DFT results

1. LiCa6Ni5N6 (Pmmm): DFT (r2SCAN) magnetization M 0.00 μB/atom